arsenene monolayer supported on ZrC (100) by r²SCAN+rVV10 with HSE06 band edges (remark: this method failed a lab check: a barrier's change between two contacts, against spectra) => n-SBH 0.606 eV, p-SBH 1.499 eV
amorphous SiO2/largely crystalline HfO2 with an oxide layer of 10.9×10¹⁴ cations/cm², of which 50% are Ce and 50% are Gd by r²SCAN with HSE06's opening (remark: a learned potential made the glass; this method failed its lab check; 4f levels left out) => theoretical VBM-to-CBM gap of the slab 2.696 eV
KNbO3/K0.5Ag0.5TaO3 heterojunction on SrTiO3(001) by a dielectric-dependent hybrid + spin-orbit coupling => ΔE_v (first layer relative to the second layer) -0.282 eV, theoretical energy gap of the first layer 2.983 eV, theoretical energy gap of the second layer 3.496 eV
cubic Ir (110)/monoclinic ScAl3N4 (010) [wurtzite (11-20)] interface by r²SCAN+rVV10 => shortest interatomic distance across the interface 1.99 Å, interfacial dipole energy 1.37 eV
L12 VRh3 (100)/CsCl-type LiTl (100) interface by r²SCAN+rVV10 => interfacial work of separation 2.75 J m⁻², shortest interatomic distance across the interface 2.54 Å, ΔΦ (film relative to the substrate) 1.79 eV
a-Ta0.8Si0.2O2.4/4H-SiC gate stack by r²SCAN with hybrid band edges (remark: a learned potential made the glass) => hole injection barrier 2.281 eV
cubic LaRh2 (111)/orthorhombic Si2N2O (110) interface by r²SCAN+rVV10 => shortest interatomic distance across the interface 2.31 Å, interfacial dipole energy -1.96 eV
ferroelectric orthorhombic HfO2 (100)/bcc Mo (100) interface by r²SCAN+rVV10 (remark: an idealized interface; this method failed its lab check) => reciprocal of the frozen-ion interface capacitance per unit area -0.9 m²/F, EOT increase with ions held fixed -0.3 Å
ScRe2/GaN (0001) contact by r²SCAN => interfacial energy -1.56 J m⁻²
a-Zr0.9Dy0.1O1.95/4H-SiC gate stack by r²SCAN (remark: a learned potential made the glass) => mass density of the insulator 5.564 g/cc, gate dielectric optical permittivity ε_opt 4.423
P63/mmc MoSe2(0001) on R-3c Ga2O3(0001) by r²SCAN+rVV10 => interfacial work of separation 0.46 J m⁻², shortest interatomic distance across the interface 2.88 Å, interfacial dipole energy -0.77 eV
cubic Rb2PbCl6 (110)/cubic InAs (110) interface by r²SCAN+rVV10 => interfacial work of separation 0.82 J m⁻², shortest interatomic distance across the interface 2.23 Å, interfacial dipole energy 0.86 eV